Simulation summary

At the r2SCAN level, In₂Al₅P₄Sb₃ in Cm, no. 8 shows an E_form of -0.42 eV per atom.